Calculations on an isolated system of one neutral bromine atom and one neutral cadmium atom (lowest-energy state found, with respect to the isolated atoms) with scalar-relativistic PBE0 (remark: not checked against measurements) yield an interaction energy (0.7 Å apart) of 825.7 eV, an interaction energy (0.8 Å apart) of 507.5 eV, an interaction energy (0.9 Å apart) of 310.2 eV, an interaction energy (1 Å apart) of 191.3 eV, an interaction energy (1.1 Å apart) of 120.5 eV and an interaction energy (1.2 Å apart) of 77.42 eV.
With scalar-relativistic ωB97M-V, we obtain for an isolated system of one neutral helium atom and one neutral nickel atom (lowest-energy state found, with respect to the isolated atoms) (remark: not checked against measurements) an interaction energy (0.6 Å apart) of 66.30 eV, an interaction energy (0.7 Å apart) of 38.56 eV, an interaction energy (0.8 Å apart) of 22.49 eV, an interaction energy (0.9 Å apart) of 13.03 eV, an interaction energy (1 Å apart) of 7.533 eV and an interaction energy (1.1 Å apart) of 4.418 eV.
Calculations on an isolated system of one neutral helium atom and one neutral fluorine atom (lowest-energy state found, with respect to the isolated atoms) with scalar-relativistic ωB97M-V (remark: not checked against measurements) yield an interaction energy (0.05 Å apart) of 3830.6 eV, an interaction energy (0.07 Å apart) of 2469.7 eV, an interaction energy (0.1 Å apart) of 1502.4 eV, an interaction energy (0.125 Å apart) of 1074.3 eV, an interaction energy (0.15 Å apart) of 799.4 eV and an interaction energy (0.2 Å apart) of 473.8 eV.
With scalar-relativistic LDA, we obtain for an isolated system of one neutral lanthanum atom and one neutral osmium atom (lowest-energy state found, with respect to the isolated atoms) (remark: not checked against measurements) an interaction energy (0.4 Å apart) of 8926.6 eV, an interaction energy (0.45 Å apart) of 6204.5 eV, an interaction energy (0.5 Å apart) of 4461.6 eV, an interaction energy (0.6 Å apart) of 2448.8 eV, an interaction energy (0.7 Å apart) of 1395.7 eV and an interaction energy (0.8 Å apart) of 826.3 eV.